amorphous Ta2O5 with 4.7 OH per nm², surface O atom (bonded to 2 H and Ta; donating an H bond to O; 2.1 Å below the adsorbate-free surface's top heavy atom) beside reacted acetic acid (split into C2H3O2 (on Ta) and H (on O)), coverage 0.79 per nm² | PBEsol ΔSCF on r2SCAN+rVV10 geometries (remark: its lab check passed, but had no case like this; one small patch, and a learned potential made the glass; the surface is metastable, as it has a lower form; other products may be lower) | O 1s binding energy (referenced to the vacuum level of the adsorbate-free surface, calibrated to one measured line) 537.98 eV | O 1s CLS relative to the substrate component 2.64 eV
amorphous InGaZnO4 with 6.9 OH per nm², surface O atom (bonded to H and Ga, and to Zr of the adsorbate; donating an H bond to O; 1.4 Å below the adsorbate-free surface's top heavy atom) beside the adsorbed product of the step O-Zr(NMe2)3* + H2O → O-Zr(NMe2)2(OH)* + HNMe2 (earlier: Zr(NMe2)4 binds at O-H and loses NMe2 as HNMe2), coverage 0.86 per nm² | HSE06 ΔSCF on r2SCAN+rVV10 geometries (remark: its lab check passed, but had no case like this; one small patch, and a learned potential made the glass; the surface is metastable, as it has a lower form; the product may have lower forms) | O 1s binding energy (referenced to the vacuum level of the adsorbate-free surface, calibrated to one measured line) 535.97 eV | O 1s CLS relative to the substrate component 1.43 eV
amorphous Al2O3 with 7.2 OH per nm², surface O atom (bonded to 3 Al, and to Ti of the adsorbate; 1.8 Å below the adsorbate-free surface's top heavy atom) beside intact adsorbed Ti(OiPr)4, coverage 0.45 per nm² | PBEsol ΔSCF on r2SCAN+rVV10 geometries (remark: its lab check passed, but had no case like this; one small patch, and a learned potential made the glass; the surface is metastable, as it has a lower form; a bond of the surface opens) | O 1s binding energy (referenced to the vacuum level of the adsorbate-free surface, calibrated to one measured line) 536.33 eV | O 1s CLS relative to the substrate component 0.29 eV
GaAs(110), with one OH on each top Ga and one H on each top As, surface O atom (bonded to H and Ga, and to Al of the adsorbate; level with the adsorbate-free surface's top heavy atom) beside the adsorbed product of the step O-H* + AlMe3 → O-AlMe2* + CH4, coverage 0.74 per nm² | PBEsol ΔSCF on r2SCAN+rVV10 geometries (remark: its lab check passed, but had no case like this; the surface is metastable, as it has a lower form; the product may have lower forms) | O 1s binding energy (referenced to the vacuum level of the adsorbate-free surface, calibrated to one measured line) 537.02 eV
hydroxylated wurtzite ZnO(0001) (5.6 bridging OH/nm²), surface O atom (bonded to H and Zn, and to Si of the adsorbate; donating an H bond to O; 0.5 Å above the adsorbate-free surface's top heavy atom) beside intact adsorbed SiMe2(NMe2)2, areal coverage of 0.92 per square nanometer | r2SCAN ΔSCF on r2SCAN+rVV10 geometries (remark: its lab check passed, but had no case like this; the slab has an unscreened polarization field; the slab's own field lowers the top's lines by roughly 0.2 eV against the substrate's; a bond of the surface opens) | O 1s binding energy (referenced to the vacuum level of the adsorbate-free surface, calibrated to one measured line) 534.53 eV | O 1s CLS relative to the substrate component 1.26 eV | ΔBE_initial(O 1s) vs. substrate peak 0.10 eV
amorphous HfO2 bearing 6.7 fluorine atoms per square nanometer, surface O atom (bonded to 3 Hf, and to Cl of the adsorbate; 2.6 Å below the adsorbate-free surface's top heavy atom) beside intact adsorbed ClF3, areal coverage of 0.84 per square nanometer | r2SCAN ΔSCF on r2SCAN+rVV10 geometries (remark: its lab check passed, but had no case like this; one small patch, and a learned potential made the glass; the surface is metastable, as it has a lower form; partly dissociated, with a bond stretched by over 18%; at best metastable, as a reacted form is lower) | O 1s binding energy (referenced to the vacuum level of the adsorbate-free surface, calibrated to one measured line) 536.47 eV | O 1s CLS relative to the substrate component 0.84 eV | ΔBE_initial(O 1s) vs. substrate peak 1.15 eV | final-state term of ΔEB(O 1s) relative to the substrate peak -0.31 eV
(001)-oriented anatase TiO2 after surface hydroxylation (4.7 × 10¹⁴ terminal OH groups/cm²), surface O atom (bonded to H and Ti, and to Al of the adsorbate; donating an H bond to O; 0.1 Å below the adsorbate-free surface's top heavy atom) beside the adsorbed product of the step O-H* + AlMe2(OiPr) → O-AlMe(OiPr)* + CH4, areal coverage of 0.78 per square nanometer | HSE06 ΔSCF on r2SCAN+rVV10 geometries (remark: its lab check passed, but had no case like this; the real surface's full reconstruction is left out; the product may have lower forms) | O 1s binding energy (referenced to the vacuum level of the adsorbate-free surface, calibrated to one measured line) 537.59 eV | O 1s CLS relative to the substrate component 1.84 eV
bare Cu(100), O atom (bonded to C, and to Cu of the surface) of intact adsorbed acetic acid, coverage 0.99 per nm² | PBEsol ΔSCF on r2SCAN+rVV10 geometries | O 1s binding energy (referenced to the Fermi level, calibrated to one measured line) 532.30 eV
ZrO2(-111) (monoclinic, clean surface), surface O atom (bonded to 2 Zr, and to Ta of the adsorbate; 0.1 Å above the adsorbate-free surface's top heavy atom) beside reacted Ta(NtBu)(NEt2)3 (split into C12H29N3Ta (on O and Zr) and C4H10N (on Zr)), areal coverage of 0.56 per square nanometer | PBEsol ΔSCF on r2SCAN+rVV10 geometries (remark: its lab check passed, but had no case like this; other products may be lower) | O 1s binding energy (referenced to the vacuum level of the adsorbate-free surface, calibrated to one measured line) 536.11 eV | O 1s CLS relative to the substrate component 0.77 eV
pristine (0001) facet of hexagonal-phase La2O3, surface O atom (bonded to 3 La, and to C of the adsorbate; 0.4 Å above the adsorbate-free surface's top heavy atom) beside intact adsorbed hexafluoroacetylacetone (enol), areal coverage of 0.83 per square nanometer | PBEsol ΔSCF on r2SCAN+rVV10 geometries (remark: its lab check passed, but had no case like this; a little less sure, as it converged slowly) | O 1s binding energy (referenced to the vacuum level of the adsorbate-free surface, calibrated to one measured line) 535.80 eV
a-SiO2 with 2.1 OSiMe3/nm² and 2.1 OH/nm², O atom (in C2HF3O2; bonded to H and C; donating an H bond to O) of reacted CF3COOH (turned into C3H4F3O2 (with CH3 from the slab, on Si)), areal coverage of 0.69 per square nanometer | r2SCAN ΔSCF on r2SCAN+rVV10 geometries (remark: its lab check passed, but had no case like this; one small patch, and a learned potential made the glass; the surface is metastable, as it has a lower form; other products may be lower) | O 1s binding energy (referenced to the vacuum level of the adsorbate-free surface, calibrated to one measured line) 537.94 eV | O 1s CLS relative to the substrate component 0.36 eV | ΔBE_initial(O 1s) vs. substrate peak -0.08 eV | final-state term of ΔEB(O 1s) relative to the substrate peak 0.44 eV
Ru(0001)/a-SiO2/Ru(0001) stack with 1.1 extra O atoms per nm², O atom (bonded to 1 Nb at 1.80 Å and 1 Ru at 2.05 Å with an angle of 98°; bonded to the added Nb; 2.1 Å into the amorphous SiO2 from the electrode's outer plane) at Nb on Si's site (2.5 Å into the amorphous SiO2 from the electrode's outer plane) in a stack | r2SCAN ΔSCF (remark: atoms' shifts narrowly missed their lab check; one small model of the interface; the oxide's binding energies are probably too high) | O 1s BE (vs. EF, calibrated to one measured line) 530.02 eV